Simulation summary

gaseous CF3OCF3, name: bis(trifluoromethyl) ether | G0W0@ωB97X-D3(BJ)//ωB97X-D3(BJ) (remark: not checked against measurements) | IE of occupied level 15, numbered from the top with degenerate levels merged: 39.1 eV